Compound	Case	Functional	m(Cu) within the atomic spheres at t = 13.99 fs [Bohr magnetons]	m(Cu) within the atomic spheres at t = 27.19 fs [Bohr magnetons]	m(Cu) within the atomic spheres at t = 40.39 fs [Bohr magnetons]	m(Cu) within the atomic spheres at t = 55.79 fs [Bohr magnetons]	m(Cu) within the atomic spheres at t = 73.39 fs [Bohr magnetons]	m(Cu) within the atomic spheres at t = 97.59 fs [Bohr magnetons]
initially bare Cu(111), then modified (added H: 9.1 per nm²)	recoil ejection of Cu from the surface, kick along the outward normal to the Cu atom, which has 9 Cu-Cu and 2 Cu-H bonds to the surface and lies 0.93 Å below the highest atom, 0.66 nm² cell at 0 K, one trajectory after a recoil of 5.27 eV	r2SCAN molecular dynamics	0.00	0.00	0.00	0.00	0.00	0.00